Q: What does PBEsol give for substitutional copper on the zinc site in IrO5SrZn (C2/c) (substitution level 1/4) (remark: doubtful)?
A: The energy of substitution is 1.52 eV.

Task: estimate the r2SCAN result for Mg substituting for Ti in TiCuAl6 (P4/mmm) (1 in 4).
Answer: energy of substitution 1.52 eV